{"formula": "orthorhombic AlNbO₄ (aluminum orthoniobate)", "sg": "Pbcn, #60", "case": "(010) face, 5.6 Å film", "xc": "r2SCAN+rVV10", "E_vac − E_VBM [eV]": 7.78}
{"formula": "polar orthorhombic hafnium(IV) oxide", "sg": "Pca2₁, #29", "case": "(100) face, 10.5 Å film", "xc": "PBE", "calculated VBM–CBM gap [eV]": 4.16, "expt.": "bulk HfO2 (amorphous): band gap 5.7 eV (electron energy loss spectroscopy)"}
{"formula": "Na3As-type trisodium antimonide", "case": "(0001) face, 4.8 Å film", "xc": "MACE-MPA-0 (machine-learned potential)", "specific surface energy [J m⁻²]": 0.24}
{"formula": "monoclinic Ru₂GeSi", "sg": "P2₁, #4", "xc": "PBEsol", "wavenumber of the lowest-lying optical phonon at the Brillouin zone centre (negative if imaginary) [cm-1]": 135.7}